Computed values

| Compound | Symmetry | Case | Functional | Remark | Formation energy from the elements [eV/atom] |
|---|---|---|---|---|---|
| monoclinic W2MoReS8 | Pm | - | r2SCAN+D3(BJ) | - | -0.86 |
| triclinic Na7Al3O8 | P-1 | - | SevenNet-0+D3(BJ) (machine-learned potential) | - | -2.29 |
| zinc-blende SiGe | F-43m | - | AM05 | doubtful: it includes the strain energy of another functional's geometry | 0.02 |
| trigonal VSe2 | P-3m1 | sheet, 1 layer | LDA | not the ground state; doubtful: it includes the strain energy of another functional's geometry | -0.66 |
| Ruddlesden-Popper Ba2ZrO4 | I4/mmm | - | vdW-DF-cx | doubtful: it includes the strain energy of another functional's geometry | -3.42 |
| Hf8Al3Ga | P422 | - | RPBE | doubtful: it includes the strain energy of another functional's geometry | -0.29 |
| rhombohedral Ga2SeS | R3m | sheet, 1 layer | PBEsol+D3(BJ) | doubtful: it includes the strain energy of another functional's geometry | -0.52 |
| Lu2InSbO6 | R3 | - | PBE+D3(BJ) | doubtful: it includes the strain energy of another functional's geometry | -2.42 |
| monoclinic K6Cl5Br | C2/m | - | PET-OMat-S (machine-learned potential) | - | -2.06 |
| rhombohedral HfNbV4 | R-3m | - | PET-MAD-S 1.6 (machine-learned potential) | - | 0.02 |
| hexagonal Fe6Sn2GeSi3 | P-6m2 | - | PET-OMat-S (machine-learned potential) | - | -0.16 |
| rhombohedral NiSnSb2 | R3m | - | PBE | - | 0.18 |
| orthorhombic Pb4SnSeTe2S2 | Imm2 | - | PBE | - | -0.42 |
| orthorhombic TiRu3O8 | Immm | - | SevenNet-0 (machine-learned potential) | - | -1.49 |
| tetragonal Cu2ZnGeSe4 | I-4 | - | PBE | doubtful: it includes the strain energy of another functional's geometry | -0.31 |
| tetragonal MgGaN | P4/nmm | - | PBE | doubtful: it includes the strain energy of another functional's geometry | -0.40 |